Computed values

At the DFT-r2SCAN level, Ag2 Cr5 V3 in P4/nmm, #129 shows a ρ_calc of 7.57 g/cm^3, a signed distance to the hull of all other phases (positive above) of 40 meV/atom, a cohesive energy per atom of 3.68 eV per atom and a N(EF) of 0.56 per eV per atom. According to DFT-r2SCAN, Mn5NiSi6 in P3 has a rigidity modulus of 105 GPa and a Young modulus of 267 GPa. According to r2SCAN with spin-orbit coupling, Be1 Ge2 Sb2 in C2/m, #12 has a signed inversion gap at the r2SCAN level (positive if normal, negative if inverted) of -0.03 eV. According to r2SCAN+rVV10, B7 Cl6 Co1 Mn1 Mo4 N7 Ni1 S7 Se1 in P-3, #147 has a ρ_calc of 3.67 g/cm^3, a signed distance to the hull of all other phases (positive above) of 32 meV/atom and a cohesive energy per atom of 5.40 eV per atom. At the DFT-r2SCAN level, Ge2 Mn1 O6 in P42/mnm, #136 shows a rigidity modulus of 144 GPa and a Young modulus of 364 GPa. According to DFT-HSE06, O6 Re1 Ti2 in P21/c, #14 has a calculated Eg (direct) of 1.76 eV. According to r2SCAN+rVV10, Au2O3Se3S in P1 has a ρ_calc of 6.75 g/cm^3, a signed distance to the hull of all other phases (positive above) of -16 meV/atom and a cohesive energy per atom of 3.61 eV per atom. According to DFT-r2SCAN, Mo4 U1 Zr1 in R3m, #160 has a formation energy from the elements of 0.18 eV per atom. According to DFT-r2SCAN, Be1 C2 O6 Sr1 in C2, #5 has a modulus of volume elasticity of 45 GPa, a rigidity modulus of 24 GPa and a Young modulus of 62 GPa. According to the RPA on two polymorphs, O5 V2 in C2/m, #12 has a random phase approximation correction to the energy above the starting structure of 0.0 meV/atom, a ΔE_RPA relative to the initial structure of 0.0 meV/atom and a decrease in energy relative to the starting polymorph on applying the RPA of 0.0 meV/atom. According to r2SCANh, Mn1 O3 V1 in P-1, #2 has a calculated bandgap energy of 1.94 eV. According to r2SCAN+rVV10, Ag1 Ga4 P3 Se2 in C2, #5 has a ρ_calc of 4.88 g/cm^3, a signed distance to the hull of all other phases (positive above) of 35 meV/atom and a cohesive energy per atom of 3.61 eV per atom.